DFT results

clean Si(001)-(2×1) with rebonded SB steps, reaction SiH3Cl(g) → SiH2Cl* + H* (dissociative adsorption) at the two atoms of the upper terrace's last dimer (bare Si and bare Si), 4.73 nm² cell
functional: RPBE//r2SCAN+rVV10
remark: not checked against measurements; the steps were kept buckled, though a level form with spins is lower in some methods
adsorption energy before reaction (negative if bound): 0.13 eV
energy of the product relative to the separated reactants: -1.60 eV

α-cristobalite SiO2(101) with single silanols (one OH per surface Si) at 4.9 per nm², reaction O-H* + P(NMe2)3 → O-P(NMe2)2* + HNMe2 (first ligand exchange), 1.63 nm² cell
functional: RPBE//r2SCAN+rVV10
remark: not checked against measurements
adsorption energy before reaction (negative if bound): 0.08 eV
reaction energy after desorption of the gaseous product, relative to the separated reactants: -0.50 eV
energy of reaction from isolated reactants to isolated products, at the best site identified: -0.41 eV
reaction energy from separated reactants to adsorbed products, before desorption: -0.45 eV
product desorption energy: -0.05 eV